α-cristobalite SiO2(101) surface with 4.9 single silanol groups per nm², C atom (in C11H24N3Zr; bonded to 3 H and N; one of 6 alike) of reacted ZrCp(NMe2)3 (turned into C11H24N3Zr (with H from the slab, on O)), coverage 0.61 × 10¹⁴ cm⁻² / HSE06 ΔSCF on r²SCAN+rVV10 geometries (remark: its lab check passed, but had no case like this; other products may be lower) / C 1s BE (vs. E_vac of the adsorbate-free surface, one-point calibration to experiment): 291.13 eV